Simulation summary

compound	symmetry	system	method	remark	result
hexagonal Y6Ga2Al (10-10)	P-62m	20.2 Å thick film	r2SCAN	-	DOS near EF (about ±0.2 eV) 1.202 states/eV per atom
triclinic CdHg2ZnTe4	P1	-	M06-SX	-	computed widest DOS gap near the Fermi level EF 0.982 eV; computed HOMO-LUMO gap 0.982 eV
monoclinic TlHfS2F (010)	P21/m	5.5 Å thick film	HSE12	-	CBM depth below vacuum 3.81 eV
CrAl	Fd-3m	Fe substituting for Cr, 1 in 16	PBEsol	doubtful	total magnetization of the cell 2.002 Bohr magnetons; highest spin magnetic moment among all atomic sites 1.184 Bohr magnetons